{"formula": "tetragonal Ta2AgCu5", "sg": "P4/mmm, no. 123", "xc": "r2SCAN meta-GGA", "formation energy [eV per atom]": 0.2}
{"formula": "trigonal Ti6P", "sg": "P-31m, no. 162", "xc": "PET-OMAD-S (machine-learned potential)", "formation energy [eV per atom]": -0.2}
{"formula": "Ti4CoIrAl4", "sg": "P-1", "xc": "SevenNet-l3i5 (machine-learned potential)", "formation energy [eV per atom]": -0.5}
{"formula": "trigonal CsKSbH", "sg": "P3m1, no. 156", "xc": "HSE06 hybrid DFT", "formation energy [eV per atom]": -0.3}